First-principles data

Formula & Space group & System & Theory & Calculated smallest direct gap [eV] \\
\hline
C10H4F2O2S & Pnma & at p = 3 GPa & DD-PBE0 & 5.786 \\